Calculated properties

## free-standing Hf0.5Zr0.5O2 slab (parent phase: polar orthorhombic Pca21, orientation: (011), cation layers: 8), c-axis polarization, plane-by-plane Hf/Zr alternation, 1 extra Cl⁻ on the + surface and as many extra H⁺ on the − surface per 37 Å² cell
r²SCAN+rVV10 results
remark: not checked against measurements; the bare film is only metastable
energy change from the bare film (per pair of charges put on the faces, taking up HCl, negative if favorable): -3.414 eV

## a free-standing (001) film of 2 cation layers cut from monoclinic (P21/c) ZrO2, with 2 H2O taken up on each face per 27 Å² cell
LDA on r²SCAN+rVV10 geometries results
remark: the same calculation in r2SCAN+rVV10 missed its lab check; the bare film is only metastable
energy change from the bare film (per H2O taken up, negative if favorable): -1.991 eV